Computed values

| Formula | Space group | Case | Functional | Remark | Result |
|---|---|---|---|---|---|
| reaction Rh(MeCp)(chd)* + O* → Rh(cyclo[C(CH2)CHCHCHCH])(chd)* + OH* on Rh(211) precovered with 7.9 O per nm² | - | 1.78 nm² cell, chd: 1,3-cyclohexadiene | harmonic transition-state theory on RPBE//rev-vdW-DF2 | the layer rearranges into a higher form than its reference, and a lower one may exist; an adsorbate's ring lies on the surface, and has nearly left its metal; may be too fast, as any rise to the separated fragments isn't counted | log10(kf/s⁻¹) at 200 °C, per site at unit coverages 4.6; log10(kf/s⁻¹) at 300 °C, per site at unit coverages 6.0; log10(kf/s⁻¹) at 400 °C, per site at unit coverages 7.1 |
| luzonite Ga3AlAs4 | P-43m | Sn on As's site, an ordered alloy | DD-RSH-CAM | unreliable, as a larger cell changes the relaxation energy greatly; this method missed its lab check on levels | reorganisation energy λ for electron capture by a centre of charge 0 0.28 eV; average phonon energy ⟨ħω⟩ for electron trapping at a defect of charge 0 32 meV |
| (0001)-oriented beta-Si₃N₄ with surface concentrations of 6.0 NH₂/nm2 and 6.0 NH/nm2 | - | reaction N-Zr(NEtMe)3* + NH3 + NH3 → N-Zr(NH2)(NEtMe)2* + HNEtMe + NH3 (co-reactant's ligand exchange; following N-H* + Zr(NEtMe)4 → N-Zr(NEtMe)3* + HNEtMe; the grafted Zr is bonded to one NH and one NH2 of the surface), 1.50 nm² cell | transition-state theory on HSE06-D3(BJ)//r²SCAN+rVV10 with a ωB97M-V cluster correction | r2SCAN+rVV10 missed its lab check on barriers; a higher saddle may lie on the way | log10 surface reaction rate constant (s⁻¹, from the adsorbed state, 100 °C) -6.4; log10 surface reaction rate constant (s⁻¹, from the adsorbed state, 200 °C) -2.6; log10 surface reaction rate constant (s⁻¹, from the adsorbed state, 300 °C) -0.1; log10 surface reaction rate constant (s⁻¹, from the adsorbed state, 400 °C) 1.6 |
| atomic N adsorbed on bare anatase TiO2(001) | - | coverage 0.78 per nm² | r²SCAN+rVV10 | not checked against measurements; the real surface's reconstruction is left out; the surface is metastable, as it has a lower form; a bond of the surface opens | adsorption energy, negative when adsorption is favourable -2.86 eV; binding energy relative to ½ N₂ (negative = more stable than ½ N₂) 1.93 eV |
| amorphous In-Zn-O with In:Zn = 1:3 | - | Zn atom (bonded to 4 O; 3.96 Å from the defect) at interstitial H (charge -1; as a hydroxyl; nearest metals In at 2.5 Å, Zn at 2.5 Å, Zn at 2.6 Å, Zn at 2.6 Å and Zn at 2.7 Å) | r²SCAN | not checked against measurements; a learned potential made the glass; it may ionize in a larger cell; metals trap two of the electrons, and in HSE06 such forms are almost never as stable as charge +1; includes a lasting rearrangement of the glass; without the cell's charged background, about 0.2 eV higher per unit of positive charge; with the core hole its sign may differ | Zn 1s binding energy shift without final-state effects, relative to the Zn average in the defect-free film 0.23 eV; ΔEB(Zn 1s, initial state) with respect to the same site in the defect-free cell 0.36 eV |
| Σ5 (210)[001] symmetric tilt coincidence-site-lattice boundary in CsCl-type RuAl with Ni occupying the Ru site | - | substituting for Ru 2.0 Å from the boundary plane, one solute atom per 1.19 nm² | r²SCAN | not checked against measurements | segregation energy relative to a substitutional site in bulk RuAl (negative = favorable segregation) 0.24 eV |
| the reaction AlH(CH3)2* → Al(CH3)2* + H* on Al/Co-terminated CoAl(110) precovered with 6.6 Cl per nm² | - | 0.91 nm² cell | optB88-vdW//rev-vdW-DF2 | the same calculation in rev-vdW-DF2 missed its lab check on clean surfaces' barriers | transition-state energy relative to the adsorbed reactant 0.24 eV; reverse activation barrier from the separately adsorbed products 0.55 eV; apparent activation energy relative to the gas-phase reactant -1.75 eV |
| ordered Hf₀.₅Zr₀.₅O₂ | Pc | Si replacing Hf paired with a vacant O site (Si(Hf)–Va(O)), polar orthorhombic phase, Hf and Zr in alternate (001) planes, charge +1, spin 1/2, on the O site with 2 Hf and 2 Zr at a mean 2.19 Å, about C1 symmetry | r²SCAN on HSE06 geometries | this charge is never the stable one | N↑ − N↓ summed over all Hf atoms 0.29 electrons; N↑ − N↓ summed over all O atoms 0.30 electrons; N↑ − N↓ summed over all Si atoms 0.00 electrons; N↑ − N↓ summed over all Zr atoms 0.41 electrons |
| inward O diffusion at the ε-TaN(101̄1) surface with N termination | - | the most weakly bound atom of an adsorbed layer of 4.8 O atoms/nm² (4 per cell), with the others left on the surface, from its most stable site on the surface to that up to 2.15 Å deep | rev-vdW-DF2 + harmonic transition-state theory | not checked against measurements; the saddle leads to a state with a displaced host atom; the saddle leads to a state with another adatom moved | log₁₀ k (T = 200 °C, k in s⁻¹) -21.7; log₁₀ k (T = 300 °C, k in s⁻¹) -15.7; log₁₀ k (T = 400 °C, k in s⁻¹) -11.4 |
| silicon nitride Si-N scission by HF₂⁻ with NH₄⁺ (aqueous, cluster model Si(OH)F₂-NHSiH₃) | - | 3 further explicit waters, etchant at 1 mol/L, its parts already together, associative path | B3LYP-D4/C-PCM | this method missed its lab check; ωB97M-V's Si-N barriers are far below those from measured etch rates | rise in G at 25 °C evaluated between the same two points as the ωB97M-V barrier 32.4 kJ/mol |
| AlF₃/NiAl(100) (Al-terminated) | - | - | r²SCAN+rVV10//rev-vdW-DF2 | the same calculation in rev-vdW-DF2 missed its lab check on binding energies | harmonic free energy of adsorption at 10 Pa and 200 °C -1.85 eV; harmonic free energy of adsorption at 10 Pa and 300 °C -1.60 eV; harmonic free energy of adsorption at 10 Pa and 400 °C -1.35 eV |
| cubic gallium phosphide | F4̄3m | nickel on the gallium sublattice at the Ga-core 30° Shockley partial dislocation, Burgers vector 1/6⟨112⟩, line along ⟨110⟩, glide plane (111), core structure: glide set, with its core atoms paired along the line, one defect per 15.4 Å of line | r²SCAN | not checked against measurements | charge transition level ε(+2/0) at the dislocation core, relative to the bulk VBM 0.45 eV; charge transition level ε(0/-1) at the dislocation core, relative to the bulk VBM 1.32 eV; 0/-1 charge-state transition energy in the bulk crystal, away from the dislocation, referenced to the bulk valence band edge 0.47 eV; -1/-2 charge-state transition energy in the bulk crystal, away from the dislocation, referenced to the bulk valence band edge 1.31 eV |
| fluorinated rutile SnO₂(110) (9.3 F/nm²) | - | reaction Sn* + 4 F* + HNMe2(g) → Sn vacancy + SnF3(NMe2)(g) + HF(g) at a top Sn atom (originally bonded to 5 O and 1 F), 1.29 nm² cell | ωB97M-V//r²SCAN+rVV10 | r2SCAN+rVV10 missed its lab check on which materials etch; sensitive to the slab's thickness | overall reaction energy per atom removed 6.27 eV |
| monoclinic HfO2 | P21/c | Lu on Hf's site next to Lu on Hf's site, net spin 1 μB at charge -1 and 0 μB at charge -2, in a metastable form at charge -1 | HISS | one charge is never the lowest (negative U); the pair isn't bound at some charges; the host also self-traps holes; from an extrapolated curve; such barriers missed their lab check, and real ones can be far lower | hole capture barrier Eb (classical, CCD, initial charge state q = -2) 0.00 eV; Marcus hole-capture barrier, q = -2 0.01 eV |
| a shorted capacitor of wurtzite Zn0.67Mg0.33O (0001) between N-ended WN(0001) electrodes | - | 8 cation planes thick, ordered alloy with zigzag chains of the rarer cation, NiAs-type WN strained to fit the film, abrupt single-domain model, at the interface that the polarization points away from | r²SCAN+rVV10 | not checked against measurements; an electrode reconstructed | areal density of contacts between magnesium in the film and tungsten in the electrode 3.7 per nm²; minimum distance between Mg in the film and W in the electrode 3.61 Å; average length of interfacial contacts between Mg atoms of the film and W atoms of the electrode 3.61 Å |
| rock salt ZnO with Li on 8.33% of the cation sites and Al on 8.33% of the cation sites | - | stress-free, one quasi-random Zn40Li4Al4O48 cell | GGA-PBEsol | not checked against measurements | a-axis length 4.232 Å |
| Cl-terminated Si(001)-(2×1) | - | reaction P(SiH3)3(g) + Cl* → P(SiH3)2* + SiH3Cl(g) (exchange with a surface group; the two bonds swap partners) at a surface Si atom, 2.36 nm² cell | RPBE//r²SCAN+rVV10 | not checked against measurements | ΔE‡ relative to the adsorbed reactants 2.72 eV; E(TS) − E(separated reactants) 2.93 eV; activation barrier for the reverse reaction, starting from the adsorbed products 0.68 eV |
| gaseous GaMe2(OMe) | - | name: methoxodimethylgallium | G0W0@ωB97X-D3(BJ)//ωB97X-D3(BJ) | - | binding energy of occupied level 1, counted from the highest, with levels of like energy grouped 10.0 eV |
| fluorinated w-ZnO(101̄0), 11.9 F nm⁻² | - | surface Zn atom (bonded to 3 O, and to Cl of the adsorbate; 2.6 Å below the adsorbate-free surface's top heavy atom) beside reacted TiCl4 (split into Cl3Ti (on F, O and Zn) and Cl (on Zn)), coverage 0.75 per nm² | PBEsol ΔSCF on r²SCAN+rVV10 geometries | its lab check passed, but had no case like this; the surface is metastable, as it has a lower form; other products may be lower | Zn 2p3/2 relative binding energy (substrate line set to zero) 0.21 eV |
| wurtzite GaN | P63mc | B on Ga's site next to Fe on Ga's site, charge -1, spin 2, about C1 symmetry, nucleus: Ga with 4 N at 1.91 to 1.97 Å, 3.23 Å from the atom with the most spin, mean of 2 alike | r²SCAN on HSE06 geometries | the isotropic part lacks core polarization; in a test radical the isotropic part was over 25% off the all-electron value | A_iso(⁶⁹Ga) 10.0 MHz; axial hyperfine coupling constant b of ⁶⁹Ga (with A∥ = a + 2b) 0.73 MHz |
| bilayer of H-MoSTe (Te-Mo-S from the bottom) on H-MoSTe (S-Mo-Te from the bottom) in AbA BcB stacking | - | sites lettered from the bottom, anions in capitals | HSE06 on r²SCAN+rVV10 geometries | not checked against measurements | Γ-point valence band edge referenced to the upper vacuum level -6.316 eV; layer-projected weight of the valence band maximum (VBM) on layer 1 from the bottom 41 %; layer-projected weight of the valence band maximum (VBM) on layer 2 from the bottom 59 %; vacuum-aligned CBM at fractional position 0.59 along Γ→K (top-side vacuum reference) -4.922 eV; proportion of the conduction-band-edge state localised in layer 1 from the bottom 56 %; proportion of the conduction-band-edge state localised in layer 2 from the bottom 44 % |
| Mo replacing Ni at the Σ11 (113)[11̄0] STGB in fluorite-structure NiSi₂ | - | substituting for Ni 1.4 Å from the boundary plane, one solute atom per 0.72 nm² | r²SCAN | not checked against measurements | segregation energy relative to a substitutional site in bulk NiSi₂ (negative = favorable segregation) -0.26 eV |
| aqueous conversion of [Ce(C6H5O7)(OH)(H2O)4]⁻ (distorted dodecahedral, doublet, ligand bound by 1 alcohol OH and 2 carboxyl O, protonated at coordinated alcohol O) to [Ce(C6H5O7)(OH)(H2O)2]⁻ (octahedral, doublet, ligand bound by 1 alcohol OH and 2 carboxyl O, protonated at coordinated alcohol O) | - | balanced by liquid water; ligand, in any protonation state: citrate | LC-ωPBE-D3(BJ)/SMD//B3LYP-D4 with no outer waters | not checked against measurements | standard ΔG at 25 °C -10.3 kJ/mol |
| bare tetragonal SrTiO3(001), SrO-ended | - | ordered monolayer of the alcohol C12H26O (R-OH → RO* + H*, R = dodecyl, H* on a surface anion) | BEEF-vdW on rev-vdW-DF2 geometries | this kind of calculation missed its lab check | optimal packing density in terms of energy per molecule, comparing 3.3 and 4.95 3.30 molecules/nm² |
| Ru(0001) slab with an ordered (2×2) overlayer of O adatoms in threefold hcp positions (¼ monolayer) | - | Co atom (bonded to N and 3 C, and to 3 Ru of the surface) of intact adsorbed Co(CO)3(NO), coverage 0.99 per nm² | r²SCAN on r²SCAN+rVV10 geometries | - | net Bader charge of the cobalt atom in the ground state 0.68 e; final-state partial charge on Co from Bader analysis, including the charge of the core hole 0.50 e; change in adsorbate Bader electron population from the ground state to the core-hole state (overestimates electron transfer) 0.96 |
| HfO₂ on In₃GaZn₂O₈ (both amorphous) | - | Zn atom (bonded to 4 O at 1.91 to 2.07 Å; 2.1 Å from the defect's centre; 5.4 Å into the amorphous In3GaZn2O8 from the interface) at an O vacancy (charge 0; 4.0 Å into the amorphous In3GaZn2O8 from the interface) in a stack | HSE06 ΔSCF | atoms' shifts narrowly missed their lab check; one small model of the interface; includes a wider rearrangement of the stack; atoms move off their sites; the defect has rebonded away from its first site | ΔEB(Zn 2p) relative to the same atom in the defect-free system 0.52 eV |
| 4H-silicon carbide | - | F replacing C paired with vanadium replacing Si, 4H polytype, charge -1, spin 3/2, on the hexagonal site of Si and the quasi-cubic site of C, about Cs symmetry, nucleus: C with 4 Si at 1.88 to 1.93 Å, 3.45 Å from the atom with the most spin, mean of 2 alike | r²SCAN on HSE06 geometries | - | local spin population from Voronoi analysis 0.046 electrons |
| β-gallium oxide | C2/m | Li replacing Ga paired with a H interstitial (Li(Ga)–Hᵢ), charge 0, spin 1/2, on the Ga site with 4 O at a mean 1.84 Å, about C1 symmetry, nucleus: Li with 4 O at 1.79 to 2.01 Å, part of the defect, 1.9 Å from the atom with the most spin | DD-PBE0 on HSE06 geometries | the sign means little, as η is near 1 | ⁷Li quadrupolar coupling constant CQ 0.21 MHz |
| the reaction Hf(NH2)CpCl* → HfCp(NH)Cl* + H* on Hf/N-terminated HfN(100) | - | - | optB88-vdW//rev-vdW-DF2 | this method puts whole depositions too far uphill | surface reaction energy ΔE, each adsorbate in its own cell -0.49 eV |
| amorphous InGaZnO_x (In/Ga/Zn molar ratio 4/1/1) | - | Zn atom (bonded to 4 O; 3.10 Å from the defect) at an O vacancy holding one H (charge -1; as H on metal; the missing O was bonded to 1 In and 2 Ga; nearest metals Ga at 1.6 Å, In at 1.7 Å, Ga at 2.1 Å, In at 3.5 Å and In at 3.6 Å) | r²SCAN | such values missed their lab check; a learned potential made the glass; it may ionize in a larger cell; metals trap two of the electrons, and in HSE06 such forms are almost never as stable as charge +1; the sign means little, as η is near 1 | ⁶⁷Zn quadrupolar coupling constant C_Q -21.4 MHz; asymmetry parameter of the nuclear quadrupole interaction 0.92 |
| clean (110) surface of tantalum | - | Ti atom (in C6H18N3Ti; bonded to 3 N, and to Ta of the surface) of the adsorbed product of the step Ti(NMe2)4 → Ti(NMe2)3* + NMe2*, coverage 0.81 per nm² | r²SCAN ΔSCF on r²SCAN+rVV10 geometries | not checked against measurements; the product may have lower forms; less sure for a transition metal in a compound | core-level Ti 2p3/2 binding-energy shift (relative to Ti bonded to 4 N in gaseous Ti(NMe2)4, after adding the adsorbate-free surface's work function) -1.28 eV; initial-state part of the Ti 2p3/2 shift (relative to Ti bonded to 4 N in gaseous Ti(NMe2)4, after adding the adsorbate-free surface's work function) 1.71 eV; final-state (screening) part of the Ti 2p3/2 shift (relative to Ti bonded to 4 N in gaseous Ti(NMe2)4, after adding the adsorbate-free surface's work function) -2.99 eV |
| a-Ta₂O₅ functionalized with OH at 4.7 groups/nm² | - | C atom (bonded to 2 H, C and S) of intact adsorbed EtSH, coverage 0.79 per nm² | HSE06 ΔSCF on r²SCAN+rVV10 geometries | its lab check passed, but had no case like this; one small patch, and a learned potential made the glass; the surface is metastable, as it has a lower form | C 1s binding energy (referenced to the vacuum level of the adsorbate-free surface, calibrated to one measured line) 290.53 eV |